Simulation summary

When B2H6 adsorbed on bare TiN(100) (coverage 0.86 per nm², intact) is calculated with vdW-DF2 (remark: the same calculation in r2SCAN+rVV10 missed its lab check), the E_ads (negative for stable adsorption) is -0.34 eV.
When a wurtzite AlN(0001) thin-film capacitor with its top and bottom Pt(111) electrodes shorted together (8-cation-plane slab, fcc Pt epitaxially strained to the slab, atomically abrupt contacts, no domain walls) is calculated with RPBE on r²SCAN+rVV10 geometries (remark: the same calculation in r2SCAN+rVV10 missed its lab check; an electrode reconstructed; includes any change in the interface's bonding), the electron barrier with polarization pointing away from the electrode minus that with it pointing toward the electrode is 0.02 eV.